Calculations on triclinic TlInCl4Br2 (P1) with PET-OMat-S+D3(BJ) (machine-learned potential) yield a V/N of 29 A^3/atom.

Calculations on hexagonal FeNiAs (P-62m) with r2SCAN meta-GGA (remark: not the ground state) yield a V/N of 13 A^3/atom.

Calculations on tetragonal ordered Si0.5Ge0.5 (P4322) (uniaxially strained by -1.2% along [001]) with r2SCAN meta-GGA yield a V/N of 21 A^3/atom.

With r2SCAN meta-GGA, we obtain for LaAuCdSb2 (P3m1) (on the lattice of LaAuZnSb2) (remark: without LO-TO splitting) a highest optical phonon frequency at Γ of 168 cm-1.

Calculations on Te2As2S (R-3m) (at 1 GPa) with rev-vdW-DF2 (remark: without LO-TO splitting) yield a highest optical phonon frequency at Γ of 224 cm-1.

With r2SCAN meta-GGA, we obtain for hexagonal Ti5In (P-62m) (ε_biax = +1% in the (0001) plane, all other strains zero) a min. optical phonon freq. at Γ (imag. as negative) of 119.5 cm-1.

With OFR2, we obtain for trigonal Pt3Ag2Cu (P-3m1) an E_form of -0.1 eV atom⁻¹.

With r2SCAN+D3(BJ), we obtain for LiSnP (R-3m) a density of states within about 0.2 eV of the Fermi energy of 0.071 states/eV per atom.

With DFT (PBEsol), we obtain for tetragonal Ag2HgGeSe4 (I-42m) (remark: without LO-TO splitting) a highest optical phonon frequency at Γ of 271 cm-1.

With r2SCAN meta-GGA, we obtain for monoclinic AgZnAlSe3 (Cm) an electron effective mass of 0.15 m_0.

With DFT (PBEsol), we obtain for ZrNiCuAl (F-43m) (+0.75% biaxial strain in the (001) plane) a min. optical phonon freq. at Γ (imag. as negative) of 118.8 cm-1.

With r2SCAN meta-GGA, we obtain for orthorhombic Ta4Pt (Fmmm) a density of states within about 0.2 eV of the Fermi energy of 1.008 states/eV per atom.

Calculations on BaNiO3 (P63mc) (-1% biaxial strain in the (0001) plane) with HSE06 hybrid DFT yield a calculated minimum direct band gap of 3.146 eV.

With DFT-LDA, we obtain for tetragonal Ca2GaSn (P4/mmm) an E_form of -0.6 eV atom⁻¹.

With SevenNet-l3i5 (machine-learned potential), we obtain for NiRhCu8 (P2/m) a V/N of 12 A^3/atom.

With DFT (PBEsol), we obtain for monoclinic CaLa2TiO6 (C2/m) (remark: without LO-TO splitting) a highest optical phonon frequency at Γ of 686 cm-1.